DFT results

BaNiPb2 (Cmcm, No. 63) (+0.5% uniaxial strain along [100]) was studied in r2SCAN, where its electronic DOS in a window of about ±0.2 eV centered on the Fermi energy equals 0.648 states/eV per atom, its strain energy equals 0.118 meV per atom and its uniaxial normal stress (compression negative) equals 0.264 GPa. Ti2TaOs (P4/mmm, No. 123) was studied in r2SCAN, where its electronic DOS in a window of about ±0.2 eV centered on the Fermi energy equals 0.858 states/eV per atom and its mean magnitude of the group velocity on the Fermi surface equals 3.947 10⁵ m/s. Nb2TiSiC4 (P3m1, No. 156) was studied in vdW-DF3-opt2, where its electronic DOS in a window of about ±0.2 eV centered on the Fermi energy equals 0.489 states/eV per atom. Within PBEsol, CdMn3Se2Te2 (R3m, No. 160) (remark: not the ground state) is found to have an electronic DOS in a window of about ±0.2 eV centered on the Fermi energy of 0.381 states/eV per atom, a spin polarization near the Fermi level of -64.68 % and a maximum site-projected spin moment of 4.359 μ_B. Within PBEsol, CrVHfN3 (P3m1, No. 156) is found to have an electronic DOS in a window of about ±0.2 eV centered on the Fermi energy of 0.467 states/eV per atom, a spin polarization near the Fermi level of -0.65 %, a shear modulus (VRH average) of 159.3 GPa, a Young's modulus E in the Hill approximation of 400.1 GPa, a C11 of 502.2 GPa and a C12 of 167.3 GPa. Within r2SCAN, VCo3 (I4/mmm, No. 139) (remark: doubtful) is found to have an electronic DOS in a window of about ±0.2 eV centered on the Fermi energy of 0.943 states/eV per atom, a mean magnitude of the group velocity on the Fermi surface of 2.937 10⁵ m/s, a spin polarization near the Fermi level of -60.07 % and a maximum site-projected spin moment of 1.462 μ_B. V2Cu (P-3m1) was studied in PBEsol, where its electronic DOS in a window of about ±0.2 eV centered on the Fermi energy equals 1.240 states/eV per atom. Ta2GeSeTe (P3m1, No. 156) was studied in HSE06+D3(BJ), where its electronic DOS in a window of about ±0.2 eV centered on the Fermi energy equals 0.234 states/eV per atom.